First-principles data

formula; symmetry; theory; remark; energy of mixing from CaPdAs and CaPdP in the P-6m2 structure [meV/atom]
Ca₂Pd₂AsP; #8; SOGGA; doubtful: it includes the strain energy of another functional's geometry; 1.774